DFT results

crystal & symmetry & system & functional & remark & result \\
\hline
Sr₅PbTe₆ & P3̄1m & - & SevenNet-l3i5 (machine-learned potential) & - & enthalpy of formation -1.50 eV atom⁻¹ \\
half-Heusler TiPtGe & - & Cr-on-Ti substitution, doped with 25% chromium & GGA-PBEsol & - & M_tot per cell 2 μB; largest on-site spin moment 2.501 μB \\
Bi₂Sb₂STe₅ & P2/m & freestanding sheet, 2 ML & r²SCAN+D3(BJ) & - & electron effective mass 0.11 m_e \\
In7Te10 & R32 & Mo substituting for In (site 1 of 3), 1 in 14 & r²SCAN & doubtful: a missing or small moment may come from starting with too little spin, or none & substitution energy 3.35 eV \\
LaCu₂P₂ & I4/mmm & (100) face, slab thickness = 5.8 Å & DFT-LDA & - & vacuum work function 4.31 eV \\
Sb2STe2 & P2/m & sheet, 2 layers & r²SCAN+D3(BJ) & - & VBM depth below vacuum 5.12 eV \\
Ca3N2 & P-3m1 & (11-20) surface, 7.7 Å film & HSEsol & doubtful: it includes the strain energy of another functional's geometry & surface formation energy 1.09 J m⁻² \\
TiAl2 & I4/mmm & Pb substituting for Al, 1 in 18 & r²SCAN & - & substitution energy 1.72 eV \\
Mg₄Pt₂GaSi & P6̄m2 & neutral Pt antisite on the Ga site, 32-atom supercell, referenced to the pure elements & optB88-vdW & doubtful: it includes the strain energy of another functional's geometry & formation enthalpy 0.90 eV \\
CsRbBrI & P4/mmm & S-on-Br substitution, 1 out of 8 & LAK & - & calculated widest band gap in the vicinity of the Fermi level 2.225 eV; calculated highest occupied to lowest unoccupied eigenvalue gap 1.396 eV \\
Mg₄PdAl & I422 & (100) face, slab thickness = 13.4 Å & DFT-LDA & - & density of states within about 0.2 eV of the Fermi energy 0.440 states/eV per atom \\
Y₂FePt₃Si₄ & C222 & Ga-on-Si substitution (site 1 of 3), 1 out of 12 & GGA-PBEsol & - & substitution energy 0.21 eV \\
PtPdTeSe₃ & Pc & (010) face, slab thickness = 18.0 Å & GGA-PBEsol & - & vacuum work function 4.73 eV \\
Ti3MoAl2 & P-3m1 & - & HSE & - & density of states within about 0.2 eV of the Fermi energy 0.251 states/eV per atom \\
Sc₄BBi₂ & I4/mmm & Sb-on-Bi substitution, 1 out of 10 & r²SCAN & - & lattice parameter along the a axis 4.600 Å; unit cell dimension c 15.07 Å; average distance from the dopant site to its 9 nearest neighbors 3.154 Å; ΔV/V (per-atom volumes) -0.436 % \\
Co₂Ni₂InSnSb₂ & Pmm2 & - & PBEsol+DMFT & - & largest persistent d-electron local moment in the paramagnet 0.295 μB; largest instantaneous d-electron local moment 1.400 μB; quasiparticle mass enhancement 1.428 \\
K₂OsBr₆ & C2/m & (110) face, slab thickness = 11.7 Å & optPBE-vdW & doubtful: it includes the strain energy of another functional's geometry & surface formation energy 0.17 J m⁻² \\
CaPS₃ & R3̄ & - & r²SCAN+D3(BJ) & - & electron effective mass 0.91 m_e \\
Zn₃In₂Ge₃N₈ & Pm & neutral N-site vacancy (site 2 of 8), 32-atom supercell, referenced to the pure elements & GGA-PBEsol & - & formation enthalpy 2.72 eV \\
Sb₄STe₅ & Cm & freestanding sheet, 3 ML & r²SCAN+D3(BJ) & doubtful & VBM depth below vacuum 4.38 eV \\
Cu₃In₂GaSe₆ & C2 & Mn-on-Cu substitution (site 2 of 4), 1 out of 6 & AM05 & doubtful: it includes the strain energy of another functional's geometry & substitution energy 0.74 eV \\
Co₄Si₅ & P2₁/m & Ru-on-Co substitution (site 1 of 4), 1 out of 16 & r²SCAN+rVV10 & - & substitution energy 0.21 eV \\
Y₂IrGe & P2₁/m & - & r²SCAN & - & closest atom–atom distance 2.653 Å \\
Ti2GeN & R-3m & (11-20) surface, 7.5 Å film & r²SCAN & - & surface formation energy 1.83 J m⁻² \\